First-principles data

Within DFT (PBE), cubic LiGa2 (Fm-3m, cubic) (lattice parameters set to AuGa2 values) is found to have a density of states N(E) averaged over approximately EF ± 0.2 eV of 0.438 states/eV per atom, an average band velocity magnitude at EF of 10.99 10⁵ m/s, an isotropically averaged Drude plasma energy of 8.616 eV and a bulk resistivity × MFP, directional mean of 7.807 10⁻¹⁶ Ω m².